Calculated properties

ZrRuC in P-62m by PET-OMAD-S (machine-learned potential) => lowest optical phonon at the zone centre (negative if imaginary) 157.8 cm⁻¹